Computed values

## filled skutterudite LaOs4P12 (Im-3, #204)
SCAN results
remark: doubtful: it includes the strain energy of another functional's geometry
E_form: -0.71 eV atom⁻¹

## Zr2PtNiSn2 (R3m, #160)
DFT (PBE) results
remark: doubtful: it includes the strain energy of another functional's geometry
E_form: -0.78 eV atom⁻¹

## YScAl2As4 (R-3m, #166)
WC results
remark: doubtful: it includes the strain energy of another functional's geometry
E_form: -0.80 eV atom⁻¹

## Ba3Pb2 (P43212, #96)
SevenNet-l3i5 (machine-learned potential) results
E_form: -0.57 eV atom⁻¹

## Fe2PtNi9 (Cmmm)
MACE-MPA-0 (machine-learned potential) results
E_form: -0.07 eV atom⁻¹

## B2 AuZn (Pm-3m)
DFT (PBEsol) results
E_form: -0.22 eV atom⁻¹
experiment: formation enthalpy -46.1 kJ/mol (298 K)

## cubic perovskite SrTaO3 (Pm-3m, #221)
DFT (PBEsol) results
E_form: -2.98 eV atom⁻¹

## ZrTaC2 (R-3m)
revPBE results
E_form: -0.86 eV atom⁻¹

## LiNa3O2 (R-3m, #166)
DFT (LDA) results
E_form: -1.39 eV atom⁻¹

## TaWSSe3 (P3m1, #156)
PBE+D3(BJ) results
E_form: -0.74 eV atom⁻¹

## 3R β-CuCNS (R3m, #160)
DFT (r2SCAN) results
remark: doubtful: it includes the strain energy of another functional's geometry
E_form: 0.11 eV atom⁻¹

## Ba2WTeO8 (I-4, #82)
DFT (PBE) results
remark: doubtful: it includes the strain energy of another functional's geometry
E_form: -2.20 eV atom⁻¹

## Fe2RuZn (Fm-3m, #225)
SevenNet-l3i5 (machine-learned potential) results
E_form: 0.09 eV atom⁻¹

## HgZn3Te4 (P3m1)
PET-OMAD-S (machine-learned potential) results
E_form: -0.32 eV atom⁻¹

## ZrMoSi4 (P2, #3)
optB88-vdW results
remark: doubtful: it includes the strain energy of another functional's geometry
E_form: -0.31 eV atom⁻¹

## Ge4SSe3 (P-1, #2)
r²SCAN+rVV10 results
E_form: -0.24 eV atom⁻¹